r2SCAN meta-GGA predicts that CsKNa₁₀As₄ (C2/m, No. 12) (remark: doubtful: the gap is so narrow that the bands may be inverted) has an orientationally averaged effective hole mass (harmonic average) of 0.211 m_e. DFT (PBEsol) predicts that Sc-site vanadium in thortveitite-type Sc₂Si₂O₇ (1 in 8) has a cell spin magnetic moment of 2 μB and a highest spin magnetic moment among all atomic sites of 1.628 μB. r2SCAN meta-GGA predicts that neutral Mg on the Y site in Mg₄YPt₂ (P4₂/mnm, No. 136) (28-atom cell, from the pure elements) has an E_f of 1.33 eV. r2SCAN meta-GGA gives MgHf2Zr2N5 (Cm) a cell volume per atom of 11.5 Å3/atom.